Calculated properties

Within LDA, Ga2Te5 (Cmc21) (remark: doubtful: it includes the strain energy of another functional's geometry) is found to have a formation energy per atom of -0.18 eV per atom. Within mBEEF, WNb2C3 (Amm2, orthorhombic) (remark: doubtful: it includes the strain energy of another functional's geometry) is found to have a formation energy per atom of -0.11 eV per atom. Zr4CdGa (I422, tetragonal) was studied in r2SCAN, where its formation energy per atom equals -0.23 eV per atom. Na3Ta2BiO9 (P-3m1, trigonal) was studied in optB88-vdW (remark: doubtful: it includes the strain energy of another functional's geometry), where its formation energy per atom equals -2.33 eV per atom.